{"compound": "Ba₃O₂S", "space_group": "P-3m1", "method": "DFT-LDA", "electron effective mass [m0]": 0.48}
{"compound": "GeS₂", "space_group": "P6₃mc", "method": "r2SCAN+D3(BJ)", "remark": "without LO-TO splitting", "highest phonon wavenumber at q = 0 (without LO–TO splitting) [cm^-1]": 416}
{"compound": "Sr₂SCl₂", "space_group": "R-3m", "method": "LMBJ", "electron effective mass [m0]": 0.89}
{"compound": "Ru₅Ni", "space_group": "P-6m2", "method": "r²SCAN", "formation energy [eV atom⁻¹]": 0.1}
{"compound": "KRhSe₂", "space_group": "P-3m1", "method": "GGA-PBEsol", "remark": "without LO-TO splitting", "highest phonon wavenumber at q = 0 (without LO–TO splitting) [cm^-1]": 239}
{"compound": "Ir₂CdAl", "space_group": "P4/mmm", "system": "on the lattice of Ir2ZnAl", "method": "PET-OMat-S (machine-learned potential)", "remark": "without LO-TO splitting", "highest phonon wavenumber at q = 0 (without LO–TO splitting) [cm^-1]": 397}
{"compound": "Sn₃NiN", "space_group": "Cmcm", "method": "r²SCAN", "electronic density of states near the Fermi level (within about 0.2 eV) [states/eV per atom]": 0.349}
{"compound": "K₃Cu₃As₂", "space_group": "R-3m", "method": "GGA-PBEsol", "remark": "doubtful", "total (electronic + ionic) dielectric constant": 13}